DFT results

Within GGA-PBE, ZrMn2 (space group Fd-3m, No. 227) (at the lattice parameters of ZrZn2) is found to have a net spin moment of 0.7 Bohr magnetons per atom.
TaCrC2 (space group R-3m, No. 166) was studied in GGA-PBE, where its net spin moment equals 0.4 Bohr magnetons per atom.